| compound | symmetry | case | functional | result |
|---|---|---|---|---|
| CuAu-type In₀.₅Ga₀.₅As | - | (112) surface | the study of adsorption in HSE06 (starting from r2SCAN's structures) | E_ads of CO (HSE06) -0.21 eV |
| Sc₂Te | Pnma, #62 | - | a learned potential, on slabs that it relaxed and DFT didn't | average surface energy of the equilibrium crystal shape from slabs relaxed with a machine-learned potential rather than DFT 1.143 J/m²; relative area of the predominant {hkl} family on the equilibrium crystal shape (ECS), from MLIP-optimized slabs without DFT reoptimization 14 %; flatness of the Wulff construction from slabs optimized with a machine-learned interatomic potential and not with DFT 1.1; Wulff shape elongation (MLIP-relaxed slabs, no DFT relaxation) 1.05; equilibrium morphology sphericity (slabs optimised by ML potential, not by DFT) 0.97 |
| ZrIrIn | P6̄2m, #189 | - | r2SCAN+rVV10 | crystal density 11.80 g cm⁻³; energy relative to competing phases 3 meV atom⁻¹; cohesive energy 6.14 eV/atom; electronic density of states at the Fermi level N(EF) 0.27 per eV per atom |
| spinel Y2CdS4 | Fd-3m | - | DFT (r2SCAN) | G 24 GPa; E 65 GPa |
| ordered HgSe₀.₅S₀.₅ | P3m1, #156 | - | hybrid DFT (HSE06) | calculated bandgap energy 0.0 eV |
| InGaAl₂O₆ | C2/c, #15 | - | DD-r2SCANH with spin-orbit coupling | DD-r²SCANH Eg(min. direct) − Eg(fundamental) 0.00 eV |
| Mn₁₁Sb₈ | Pnma, #62 | - | DFT (r2SCAN) | maximum local magnetic moment 4.12 μB; magnetization 0.00 T; absolute DOS spin polarization at EF 0.00 %; E(lowest non-FM order) − E(FM) -15 meV per magnetic atom |
| Ta₂₄W₇Co | Fmmm, #69 | - | DFT (r2SCAN) | maximum local magnetic moment 1.45 μB; magnetization 0.02 T; absolute DOS spin polarization at EF 4 %; E(lowest non-FM order) − E(FM) 4 meV per magnetic atom |